{"formula": "ordered Sc₀.₂In₀.₂Ga₀.₂Al₀.₄N", "sg": "No. 8", "xc": "PBEsol", "energy relative to the composition-weighted average of In₂GaAl₂N₅ and Sc₂GaAl₂N₅ in their Imm2 forms [meV atom⁻¹]": -3.511}